HISS+SOC gives Ta8Ru3Zn (space group P4/mmm) (at 4 GPa) a theoretical band gap of 0.0 eV.